Compound  Space group  Case  Functional  Mean distance from Si to 4 Ga neighbours (for the defect's Si, 64-site cell, one k-point) [Å]
zinc blende gallium arsenide  F4̄3m  Si dopant on an As site (SiAs), defect charge -1, local symmetry Td  PBEsol at r2SCAN's lattice  2.372